Calculated properties

[r²SCAN ΔSCF on r²SCAN+rVV10 geometries] clean (100) surface of TiN, surface Ti atom (bonded to H and 5 N; 0.1 Å below the adsorbate-free surface's top heavy atom) beside intact adsorbed AlHMe2, coverage 0.86 per nm² (remark: its lab check passed, but had no case like this): Ti 2p3/2 CLS relative to the substrate component = 0.01 eV, Ti 2p3/2 XPS shift due to initial-state effects, measured from the substrate's own peak = 0.04 eV, final-state term of ΔE_B(Ti 2p3/2) relative to the substrate peak = -0.03 eV
[PBEsol ΔSCF on r²SCAN+rVV10 geometries] pristine C54 TiSi2(001), surface Ti atom (bonded to 7 Si, and to N of the adsorbate; 0.2 Å above the adsorbate-free surface's top heavy atom; one of 2 alike) beside intact adsorbed Ta(NtBu)(NEt2)3, coverage 0.64 per nm² (remark: its lab check passed, but had no case like this; the thin slab distorts; the surface is metastable, as it has a lower form; partly dissociated, with a bond stretched by over 18%; at best metastable, as a reacted form is lower; a bond of the surface opens): Ti 2p3/2 CLS relative to the substrate component = 0.67 eV
[RPBE ΔSCF on r²SCAN+rVV10 geometries] clean W(110), Ti atom (in I3Ti; bonded to 3 I, and to 4 W of the surface) of reacted TiI4 (split into I3Ti (on W) and I (on W)), coverage 0.88 per nm² (remark: not checked against measurements; other products may be lower; less sure for a transition metal in a compound): core-level Ti 2p3/2 binding-energy shift (relative to Ti bonded to 4 I in gaseous titanium tetraiodide, after adding the adsorbate-free surface's work function) = -4.03 eV
[r²SCAN ΔSCF on r²SCAN+rVV10 geometries] clean anatase TiO2(101), surface Ti atom (bonded to 5 O, and to Cl of the adsorbate; 0.8 Å below the adsorbate-free surface's top heavy atom) beside reacted SiH2Cl2 (split into ClH2Si (on O and Ti) and Cl (on Ti)), coverage 0.86 per nm² (remark: its lab check passed, but had no case like this; other products may be lower; less sure for a transition metal in a compound): Ti 2p3/2 CLS relative to the substrate component = -0.10 eV, Ti 2p3/2 XPS shift due to initial-state effects, measured from the substrate's own peak = -0.28 eV, final-state term of ΔE_B(Ti 2p3/2) relative to the substrate peak = 0.18 eV